Compound  Space group  System  Functional  Remark  Nearest-neighbor distance averaged over all atoms [angstrom]  Slab thickness between the outermost nuclei [angstrom]  Shortest interatomic distance d$_{min}$ [angstrom]
CrFeCoGa (110) surface  F-43m  6.0 Å film  DFT (PBEsol)  doubtful  2.349  4.564  2.299